{"formula": "Al2B2P3Sb", "sg": "R3m", "case": "neutral P vacancy (V_P) (site 3 of 3), calculated in a cell of 32 atoms", "xc": "r²SCAN", "net spin magnetization integrated over the cell [μ_B]": 1.001, "highest spin magnetic moment among all atomic sites [μ_B]": 0.332}
{"formula": "NaScP2S6", "sg": "Fdd2", "case": "substitutional Ge impurity at the P site (Ge_P), 25% Ge doping", "xc": "LDA", "remark": "doubtful", "net spin magnetization integrated over the cell [μ_B]": 0.280, "highest spin magnetic moment among all atomic sites [μ_B]": 0.031}